Calculated properties

According to LDA, Ba₃As₂O₈ (space group No. 166) (on the lattice of Ba3Ta2O8) has a theoretical band gap of 3.77 eV.